DFT results

| Compound | Symmetry | System | Theory | Remark | Result |
|---|---|---|---|---|---|
| rutile vanadium dioxide | P42/mnm, no. 136 | (100) face, film thickness 9.1 Å | DFT-r2SCAN | doubtful | electronic DOS in a window of about ±0.2 eV centered on the Fermi energy 0.683 states/eV per atom |
| Mg2Zn3O5 | C2/m | (100) surface, 10.2 Å film | rigid-ion Morse (force field) | - | surface energy per unit area 1.41 J m⁻² |